First-principles data

compound; symmetry; method; remark; result
Cs2FeSbS4; C2, No. 5; r2SCAN+rVV10; -; "largest atom-resolved magnetic moment 3.31 μ_B; saturation magnetization 0.00 T; lowest energy among non-FM spin configurations, referenced to FM -560 meV per magnetic atom"
Rb2AgHgF6; I4/mmm, No. 139; r2SCAN meta-GGA; -; "largest atom-resolved magnetic moment 0.53 μ_B; saturation magnetization 0.06 T; lowest energy among non-FM spin configurations, referenced to FM 1 meV per magnetic atom"
LiCuMnF6; P4_2nm, No. 102; r2SCAN meta-GGA; -; "largest atom-resolved magnetic moment 3.23 μ_B; saturation magnetization 0.00 T; lowest energy among non-FM spin configurations, referenced to FM -6 meV per magnetic atom"
PaHfRu2; Fm-3m; r2SCAN meta-GGA; the magnetic order is undecided; "largest atom-resolved magnetic moment 0.21 μ_B; saturation magnetization 0.08 T; absolute DOS spin polarization at EF 25 %; lowest energy among non-FM spin configurations, referenced to FM 1.7 meV per magnetic atom"